Calculated properties

* rock-salt CaTe [Fm-3m]: BEEF-vdW aggregate shear modulus 23.0 GPa, Young's modulus of a randomly oriented polycrystal 56.5 GPa, orientation-averaged Poisson's ratio 0.229, C11 75.8 GPa, C12 14.2 GPa, C13 14.2 GPa